Computed values

We ran PBE on a (0001)-oriented surface of β-Ge₃N₄ [#176] (7.8 Å film) and found that its ionization energy is 5.9 eV.

We ran PBEsol on a (010)-oriented surface of RbKCu₂O₄ [#38] (4.7 Å film) and found that its specific surface energy is 0.2 J/m^2.

When CdAlGaS₄ [#82] is calculated with PBEsol+D3(BJ) (remark: doubtful: it includes the strain energy of another functional's geometry), the alloy formation enthalpy from the I4̄ parent compounds CdGa₂S₄ and CdAl₂S₄ is 0.037 meV per atom.

We ran PBEsol on Li-site Na in LiBiCl₆ [#148] (1 in 4) and found that its lattice constant a is 6.325 angstrom, its length of lattice vector c is 17.44 angstrom, its average bond length at the dopant site (6 nearest neighbors) is 2.789 angstrom and its lattice volume change on a per-atom basis is 2.641 %.

When NbRu₂Ir [#123] is calculated with PBEsol, the DOS near EF (about ±0.4 eV) is 0.880 states/eV per atom.

When a (100)-oriented surface of Li₂Sr₂CTe [#31] (8.2 Å film) is calculated with PBE+D3(BJ), the ionization energy is 2.3 eV.

When Ni-site Pt in RuNiAl₂ [#225] (1 in 8) is calculated with PBE, the lattice constant a is 5.919 angstrom, the average bond length at the dopant site (8 nearest neighbors) is 2.611 angstrom and the lattice volume change on a per-atom basis is 1.081 %.

When a sheet of 2H-MoTe2 [P63/mmc] (2 layers) is calculated with PBE, the effective mass of electrons is 0.55 m0.

When ordered Al₀.₂₅In₀.₇₅N [#215] is calculated with PBE+D2, the V/N is 14 A^3/atom.

When Cs₄HFI₂ [#65] is calculated with PBE (remark: doubtful), the hole effective mass (harmonic mean over directions) is 5.696 m0.

We ran PBEsol on the (111) surface of Ru2P [Fm-3m] (12.7 Å film) and found that its work function is 4.8 eV.

When ordered CdTe₀.₇₅Se₀.₂₅ [#186] is calculated with r2SCAN+D4, the calculated band gap is 1.2 eV.

When a two-dimensional structure of SnPtS₄ [#12] (1 layer) is calculated with MS2, the E_vac − E_CBM is 4.8 eV.

We ran PBE on the (11-20) surface of WTiC2 [R-3m] (9.1 Å film) (remark: doubtful: it includes the strain energy of another functional's geometry) and found that its specific surface energy is 3.0 J/m^2.

We ran SevenNet-l3i5 (machine-learned potential) on HfMoCo₂Si₂ [#31] and found that its E_form is -0.7 eV atom⁻¹.

When a (100)-oriented surface of Pb₂Si₃C₅ [#5] (11.2 Å film) is calculated with PBE, the specific surface energy is 1.3 J/m^2.

When Co substituting for Cu in BaYCu2O5 [P4/mmm] (1 in 8) is calculated with PBE (remark: doubtful), the total magnetization of the cell is 0.483 μ_B.

When a neutral Al-on-Ru antisite in B2 RuAl [Pm-3m] (32-atom cell, Al-rich) is calculated with r2SCAN, the energy of formation is -1.4 eV.

When PtCoOSe [#160] is calculated with PBE (remark: doubtful), the DOS near EF (about ±0.2 eV) is 0.468 states/eV per atom.

We ran PBE on a (001)-oriented surface of B20 RhGe [#198] (7.3 Å film) and found that its work function is 4.5 eV.

We ran PBE+D3(BJ) on Ag₅CuSn₂ [#6] (remark: doubtful: it includes the strain energy of another functional's geometry) and found that its E_form is 0.0 eV atom⁻¹.

When Ag₃TeS₃Cl [#160] is calculated with PET-OMat-S+D3(BJ) (machine-learned potential), the modulus of rigidity (Hill average) is 7.27 GPa, the E_Hill is 20.60 GPa, the stiffness matrix element C11 is 68.02 GPa, the stiffness matrix element C12 is 40.35 GPa, the stiffness matrix element C13 is 30.55 GPa and the stiffness matrix element C33 is 46.57 GPa.

When ZrSiN2O [Cc] is calculated with MACE-MPA-0 (machine-learned potential), the modulus of rigidity (Hill average) is 38.87 GPa, the E_Hill is 105.3 GPa and the frequency of the highest optical mode at Γ in the computed cell is 833.4 cm⁻¹.

When a (100)-oriented surface of In₃GaTe₂Se₂ [#5] (12.2 Å film) is calculated with HSE06, the E_vac − E_CBM is 4.4 eV.

We ran PET-MAD-S 1.6 (machine-learned potential) on a (111)-oriented surface of Cu3Au-type VIr₃ (11.0 Å film) and found that its specific surface energy is 2.8 J/m^2.

When CoPd₃Ag₅Sn₃ [#156] is calculated with PBE (remark: doubtful: it includes the strain energy of another functional's geometry), the alloy formation enthalpy from the P3m1 parent compounds Co₄Ag₅Sn₃ and Pd₄Ag₅Sn₃ is 16.13 meV per atom.

When ordered Sc₀.₅In₀.₅N [#123] is calculated with PBEsol, the V/N is 12 A^3/atom.

We ran HSE06 on Hf₃Ti₃N₄O₆ [#38] and found that its calculated maximum bandgap in the neighbourhood of the Fermi energy is 3.161 eV and its calculated energy gap between occupied and unoccupied states is 3.161 eV.

Experiment gives bulk Cu2O (Pn-3m) a band gap of 2.2 eV (0 K). When a (111)-oriented surface of Cu₂O [#224] (7.3 Å film) is calculated with PBE+D3, the calculated band gap is 0.6 eV.

When the (11-20) surface of InGa4As5 [R3m] (8.1 Å film) is calculated with r2SCAN, the E_vac − E_CBM is 3.9 eV.

When Fe₂Co₅ [#12] is calculated with PBEsol, the smallest interatomic separation is 2.434 angstrom.

We ran PBEsol on Zn-site Li in ZnIn₂S₄ [#141] (1 in 4) (remark: doubtful: the moment doesn't fit the electron count, so bands are partly filled on this k-mesh) and found that its total magnetization of the cell is 0.773 μ_B and its highest spin moment of any atom is 0.041 μ_B.